{"compound": "hydroxylated α-cristobalite SiO2(101) (single silanols, 4.9 OH/nm²)", "system": "reaction O-H* + SiH3(NEt2) → O-SiH3* + HNEt2 (first ligand exchange), simulation box cross-sectional area: 1.63 nm2", "method": "RPBE//r2SCAN+rVV10", "remark": "r2SCAN+rVV10 missed its lab check on barriers", "activation energy from the adsorbed state [eV]": 0.45, "transition state energy E_TS referenced to the non-interacting reactants [eV]": 0.46, "activation barrier for the reverse reaction, starting from the adsorbed products [eV]": 0.81, "effective activation barrier E_eff (maximum height of any state above any preceding state, desorption included) [eV]": 0.46}